[PBEsol on r2SCAN geometries] Y interstitial in carbon-doped oxide (SiCOH) with CH3:Si = 2:3, charge q = +2, EF − E_VBM = Eg/2, mean of the per-cell minimum-energy sites (remark: not checked against measurements; the glass is a bond-switching model): solution energy (against bulk Y) = 1.07 eV, solution energy (against a free Y atom) = -3.55 eV